DFT results

compound; system; method; WBI(Bi–F); Bi–OH Wiberg bond index; lowest Bi–O(H2O) WBI; greatest Bi–Ow Wiberg index among the water ligands
[BiF(OH)(H₂O)₃]+ (solvent: water); singlet complex with a distorted square-pyramidal structure; ωB97M-V/SMD//B3LYP-D4 with no outer waters; 0.48; 0.72; 0.18; 0.26